wurtzite InN, substitutional hafnium on the indium site, q = +1
functional: r2SCAN
displacement of Hf from the lattice site: 0.01 Å